DFT results

PBEsol (partly with r2SCAN force constants) + T-matrix and Boltzmann transport gives Pt_{Al} in wurtzite aluminium nitride [P6_3mc] (neutral defect with 3 unpaired electrons, concentration 1 × 10²⁰ cm⁻³, directionally averaged) (remark: the same calculation in r2SCAN missed its lab check; leaves out scattering by the defect's spin or reorientation) a κ_L reduction at 300 K of 64 % and a thermal resistivity increment ΔW (300 K) of 5.7 m K/kW.
HSE06 (partly with r2SCAN force constants) + T-matrix and Boltzmann transport gives N on O's site in bixbyite In2O3 [Ia-3] (neutral, 1 unpaired electron, 1e20 defects/cm³) (remark: the same calculation in r2SCAN missed its lab check; leaves out scattering by the defect's spin or reorientation) a κ_L reduction at 300 K of 4.9 % and a thermal resistivity increment ΔW (300 K) of 4.0 m K/kW.
PBEsol (partly with r2SCAN force constants) + T-matrix and Boltzmann transport gives Nb_{C} in 4H-carborundum [P6_3mc] (4H, C(k) site, charge state +2, 1 unpaired electron, off-center Nb, free-carrier scattering neglected, defect concentration 1×10²⁰ cm⁻³, directionally averaged) (remark: the same calculation in r2SCAN missed its lab check on dopants that give free carriers; the defect's scattering is probably a little low; leaves out scattering by the defect's spin or reorientation; from a small supercell, whose images affect the defect strongly) a κ_L reduction at 300 K of 71 % and a thermal resistivity increment ΔW (300 K) of 5.7 m K/kW.
HSE06 (partly with r2SCAN force constants) + T-matrix and Boltzmann transport gives interstitial Ag in diamond cubic Si [Fd-3m] (charge +1, no free-carrier scattering, 1e20 defects/cm³) (remark: the same calculation in r2SCAN missed its lab check on dopants that give free carriers) a κ_L reduction at 300 K of 62 % and a thermal resistivity increment ΔW (300 K) of 9.3 m K/kW.
PBEsol (partly with r2SCAN force constants) + T-matrix and Boltzmann transport predicts that interstitial Cu in β-Ga2O3 [C2/m] (charge +1, no free-carrier scattering, 1e20 defects/cm³, averaged over directions) (remark: the same calculation in r2SCAN missed its lab check on dopants that give free carriers; the defect's scattering is probably a little low; probably a little high, from the phonon mesh) has a κ_L reduction at 300 K of 16 % and a thermal resistivity increment ΔW (300 K) of 12 m K/kW.
HSE06 (partly with r2SCAN force constants) + T-matrix and Boltzmann transport predicts that Fe_{In} in IGZO (ZnInGaO4) [R3m] (ordered model, q = 0, 5 unpaired e⁻, defect density 1e20 cm⁻³, orientational average) (remark: the same calculation in r2SCAN missed its lab check; leaves out scattering by the defect's spin or reorientation; the real, disordered material conducts heat much less well; probably a little high, from the phonon mesh) has a κ_L reduction at 300 K of 5.1 % and a thermal resistivity increment ΔW (300 K) of 2.1 m K/kW.
r2SCAN + T-matrix and Boltzmann transport predicts that a vanadium dopant on a Ga site in zinc-blende gallium monoarsenide (charge q = 0, 2S = 2, n_def = 1×10²⁰ cm⁻³) (remark: this method missed its lab check; leaves out scattering by the defect's spin or reorientation) has a κ_L reduction at 300 K of 21 % and a thermal resistivity increment ΔW (300 K) of 6.1 m K/kW.
PBEsol (partly with r2SCAN force constants) + T-matrix and Boltzmann transport predicts that vanadium on a lattice site in diamond (carbon) (defect charge -1, spin moment 2 μ_B, concentration 1·10²⁰ cm⁻³, neglecting scattering by free electrons and holes) (remark: the same calculation in r2SCAN missed its lab check on dopants that give free carriers; leaves out scattering by the defect's spin or reorientation; from a small supercell, whose images affect the defect strongly) has a κ_L reduction at 300 K of 76 % and a thermal resistivity increment ΔW (300 K) of 1.4 m K/kW.
HSE06 (partly with r2SCAN force constants) + T-matrix and Boltzmann transport gives Sb_{In} in zinc-blende indium monophosphide [F-43m] (charge q = 0, n_def = 1×10²⁰ cm⁻³) (remark: the same calculation in r2SCAN missed its lab check; from a small supercell, whose images affect the defect strongly; the force constants are rough) a κ_L reduction at 300 K of 74 % and a thermal resistivity increment ΔW (300 K) of 41 m K/kW.
r2SCAN + T-matrix and Boltzmann transport predicts that S_{Ge} in diamond-cubic germanium [Fd-3m] (charge q = 0, n_def = 1×10²⁰ cm⁻³) (remark: this method missed its lab check; rough, as its electronic state depends on the k-points; sensitive to a small gap between the defect's levels) has a κ_L reduction at 300 K of 46 % and a thermal resistivity increment ΔW (300 K) of 14 m K/kW.
r2SCAN + T-matrix and Boltzmann transport gives F_{i} in zinc-blende boron monoarsenide (defect charge +1, concentration 1e20 cm⁻³, carrier-phonon scattering not included) (remark: this method missed its lab check on dopants that give free carriers; rough, as an atom is too loosely held to be harmonic; its structure depends on the supercell's size) a κ_L reduction at 300 K of 88 % and a thermal resistivity increment ΔW (300 K) of 5.2 m K/kW.
r2SCAN + T-matrix and Boltzmann transport predicts that Be_{B} in cubic boron nitride (defect charge -1, concentration 1e20 cm⁻³, carrier-phonon scattering not included) (remark: this method missed its lab check on dopants that give free carriers; the defect's scattering is probably a little low) has a κ_L reduction at 300 K of 14 % and a thermal resistivity increment ΔW (300 K) of 0.19 m K/kW.
r2SCAN + T-matrix and Boltzmann transport predicts that Sc_{Mg} in rock-salt magnesium monoxide (defect charge +1, concentration 1e20 cm⁻³, carrier-phonon scattering not included) (remark: this method missed its lab check on dopants that give free carriers; the defect's scattering is probably a little low) has a κ_L reduction at 300 K of 9.8 % and a thermal resistivity increment ΔW (300 K) of 2.0 m K/kW.
HSE06 (partly with r2SCAN force constants) + T-matrix and Boltzmann transport gives Pt_{Ga} in wurtzite gallium mononitride (neutral defect with 3 unpaired electrons, concentration 1 × 10²⁰ cm⁻³, directionally averaged) (remark: the same calculation in r2SCAN missed its lab check; leaves out scattering by the defect's spin or reorientation) a κ_L reduction at 300 K of 60 % and a thermal resistivity increment ΔW (300 K) of 6.2 m K/kW.
HSE06 (partly with r2SCAN force constants) + T-matrix and Boltzmann transport predicts that Be_{Al} in aluminium antimonide (AlSb) [F-43m] (defect charge -1, concentration 1e20 cm⁻³, carrier-phonon scattering not included) (remark: the same calculation in r2SCAN missed its lab check on dopants that give free carriers; the defect's scattering is probably a little low) has a κ_L reduction at 300 K of 28 % and a thermal resistivity increment ΔW (300 K) of 5.6 m K/kW.